When the (010) CaF2 surface [Pnma] (8.9 Å thick) is calculated with PET-MAD-S 1.6 (machine-learned potential), the surface energy is 0.77 J/m2. As measured, CaF2 (Fm-3m) has a surface energy of 0.45 J/m² (298 K).

When PdNi [R-3m] is calculated with r2SCAN meta-GGA, the net moment is 0.57 μB/atom.

When phosphorus substituting for silicon (next to 4 C) in SiC [Pmma] (1 in every 16 substituted) is calculated with DFT (PBEsol), the lattice constant a is 2.969 Å, the lattice constant b is 3.098 Å, the lattice constant c is 9.157 Å, the mean distance from the doped site to its 4 nearest neighbours is 1.822 Å and the change in volume per atom is -0.833 %.

When a neutral oxygen vacancy (3-fold site) in InAlO3 [P6_3/mmc] (30 atoms/cell) is calculated with PBE0@PBE (remark: doubtful), the calculated widest gap near the Fermi level is 2.228 eV.

When Al2PAs [Pmn21] is calculated with HSEsol, the calculated smallest direct gap is 1.994 eV.

We ran PET-MAD-S 1.6 (machine-learned potential) on MgPdPt2N3F3 [Pm] (remark: doubtful: the cell and its end members may not have kept one structure) and found that its energy of mixing from MgPt3N3F3 and MgPd3N3F3 in the Pm structure is -50.24 meV/atom.

We ran DFT (PBE) on the (100) columbite TiO2 surface (9.1 Å thick) (remark: doubtful: it includes the strain energy of another functional's geometry) and found that its surface energy is 1.22 J/m2. When TiO2 (rutile, P42/mnm) is measured, the mean surface energy is 2.2 J/m² (calorimetry).

When the (010) surface of HfTi2NbN4 [C2/m] (7.6 Å film) is calculated with r²SCAN+SOC, the work function is 3.14 eV.